Calculated properties

With r2SCAN, we obtain for the (11-20) face of Ba2Ga3Si (space group P-6m2, No. 187) (slab thickness = 4.3 Å) a mean distance to the nearest neighbour of 2.738 Å, a distance between the film's outermost nuclei of 2.526 Å and a shortest distance between two atoms of 2.364 Å.
With r2SCAN, we obtain for the (100) face of La2Al2Ge (space group Cmcm, No. 63) (slab thickness = 4.1 Å) a mean distance to the nearest neighbour of 2.785 Å and a shortest distance between two atoms of 2.538 Å.
With r2SCAN, we obtain for the (10-10) face of Ca2Au3Zn6 (space group P-62m, No. 189) (slab thickness = 6.6 Å) a mean distance to the nearest neighbour of 2.650 Å, a distance between the film's outermost nuclei of 5.084 Å and a shortest distance between two atoms of 2.526 Å.
Calculations on the (10-10) surface of Ti3Pd3Ge2Si (space group P-62m) (11.3 Å film) with r2SCAN yield a mean distance to the nearest neighbour of 2.525 Å, a distance between the film's outermost nuclei of 9.843 Å and a shortest distance between two atoms of 2.407 Å.
Calculations on the (11-20) surface of CdSnCl6 (space group R-3) (9.4 Å film) with HSE06 yield a mean distance to the nearest neighbour of 2.398 Å, a distance between the film's outermost nuclei of 9.832 Å and a shortest distance between two atoms of 2.297 Å.
Calculations on the (0001) face of InSnBr3 (space group R-3, No. 148) (slab thickness = 14.2 Å) with PBEsol yield a mean distance to the nearest neighbour of 2.936 Å, a distance between the film's outermost nuclei of 12.73 Å and a shortest distance between two atoms of 2.864 Å.
With r2SCAN, we obtain for the (110) surface of Hf5NbFe4 (space group P4/mmm) (4.4 Å film) a mean distance to the nearest neighbour of 2.507 Å, a distance between the film's outermost nuclei of 2.260 Å and a shortest distance between two atoms of 2.461 Å.
Calculations on the (100) surface of LiFeCl4 (space group I-4) (11.1 Å film) with r2SCAN yield a mean distance to the nearest neighbour of 2.218 Å, a distance between the film's outermost nuclei of 10.92 Å and a shortest distance between two atoms of 2.124 Å.
With r2SCAN, we obtain for the (10-10) face of LaScNiP2 (space group P6_3mc, No. 186) (slab thickness = 10.4 Å) a mean distance to the nearest neighbour of 2.520 Å, a distance between the film's outermost nuclei of 9.008 Å and a shortest distance between two atoms of 2.219 Å.
Calculations on the (11-20) surface of SrOs2O6 (space group P-31m) (10.6 Å film) with r2SCAN yield a mean distance to the nearest neighbour of 1.938 Å, a distance between the film's outermost nuclei of 10.44 Å and a shortest distance between two atoms of 1.684 Å.
Calculations on the (010) face of ordered Ta0.5Nb0.5W3 (space group Imm2, No. 44) (slab thickness = 6.7 Å) with r2SCAN yield a mean distance to the nearest neighbour of 2.713 Å, a distance between the film's outermost nuclei of 4.546 Å and a shortest distance between two atoms of 2.679 Å.
With r2SCAN, we obtain for the (010) surface of CaRhBi (space group Pnma) (4.7 Å film) a mean distance to the nearest neighbour of 2.677 Å, a distance between the film's outermost nuclei of 3.079 Å and a shortest distance between two atoms of 2.669 Å.
With r2SCAN, we obtain for the (110) face of Ti2TaSn (space group P4/mmm, No. 123) (slab thickness = 9.6 Å) a mean distance to the nearest neighbour of 2.783 Å, a distance between the film's outermost nuclei of 7.986 Å and a shortest distance between two atoms of 2.697 Å.
With PBEsol, we obtain for the (001) face of Ti5NbZn6 (space group Immm, No. 71) (slab thickness = 17.8 Å) a mean distance to the nearest neighbour of 2.717 Å, a distance between the film's outermost nuclei of 15.80 Å and a shortest distance between two atoms of 2.694 Å.
Calculations on the (110) face of Ti2Ru3Ni2Al3 (space group P4mm, No. 99) (slab thickness = 8.5 Å) with r2SCAN yield a mean distance to the nearest neighbour of 2.499 Å, a distance between the film's outermost nuclei of 6.578 Å and a shortest distance between two atoms of 2.395 Å.
With HSE06, we obtain for the (110) face of CuBiSF2 (space group Cmcm, No. 63) (slab thickness = 3.7 Å) a mean distance to the nearest neighbour of 2.165 Å, a distance between the film's outermost nuclei of 2.110 Å and a shortest distance between two atoms of 2.160 Å.